{"formula": "SnSi11", "sg": "C222, no. 21", "case": "at 12 GPa", "xc": "r2SCAN", "longest distance from Sn to its first shell of neighbours [Å]": 2.722, "change in volume [%]": -9.166}
{"formula": "Si3GeSn2", "sg": "Cm, no. 8", "case": "-0.75% uniaxial strain along [001]", "xc": "PBEsol", "longest distance from Sn to its first shell of neighbours [Å]": 2.748, "mean transverse strain [%]": 0.182}
{"formula": "PtCu5Sn6", "sg": "C2/m", "case": "+2% biaxial strain in the (001) plane", "xc": "PBEsol", "longest distance from Sn to its first shell of neighbours [Å]": 2.785, "strain normal to the (001) plane [%]": -1.724}
{"formula": "Au3CuSn4", "sg": "P2/m, no. 10", "case": "-2% uniaxial strain along [001]", "xc": "r2SCAN", "longest distance from Sn to its first shell of neighbours [Å]": 2.965, "mean transverse strain [%]": 0.725}
{"formula": "Ag2CuSn", "sg": "Pmn21, no. 31", "case": "at 15 GPa", "xc": "PBEsol", "longest distance from Sn to its first shell of neighbours [Å]": 2.866, "change in volume [%]": -9.843}
{"formula": "SnS (tin(II) sulfide)", "sg": "Pnma, no. 62", "case": "+1% uniaxial strain along [001]", "xc": "PBEsol", "longest distance from Sn to its first shell of neighbours [Å]": 2.670, "mean transverse strain [%]": -0.295}
{"formula": "CoNi3Cu2Sn2", "sg": "Pm, no. 6", "case": "+2.4% biaxial strain in the (010) plane", "xc": "PBEsol", "longest distance from Sn to its first shell of neighbours [Å]": 2.760, "strain normal to the (010) plane [%]": -2.068}
{"formula": "Ni3Au3Sn2", "sg": "Pm", "case": "+0.5% biaxial strain in the (001) plane", "xc": "PBEsol", "longest distance from Sn to its first shell of neighbours [Å]": 3.157, "strain normal to the (001) plane [%]": -0.865}
{"formula": "CuSnZn2O4", "sg": "C2/m, no. 12", "case": "-1.5% biaxial strain in the (001) plane", "xc": "PBE", "longest distance from Sn to its first shell of neighbours [Å]": 2.125, "strain normal to the (001) plane [%]": 1.127}
{"formula": "SnGeSi2O8", "sg": "P2/m", "case": "+2% uniaxial strain along [010]", "xc": "PBE", "longest distance from Sn to its first shell of neighbours [Å]": 2.098, "mean transverse strain [%]": -0.629}
{"formula": "Sn3Ge8Si3", "sg": "Cm", "case": "+1.5% uniaxial strain along [001]", "xc": "PBE", "longest distance from Sn to its first shell of neighbours [Å]": 2.813, "mean transverse strain [%]": -0.392}
{"formula": "Sn4SiC3", "sg": "Pmm2, no. 25", "case": "at 0.5 GPa", "xc": "rVV10", "longest distance from Sn to its first shell of neighbours [Å]": 3.014, "change in volume [%]": -0.896}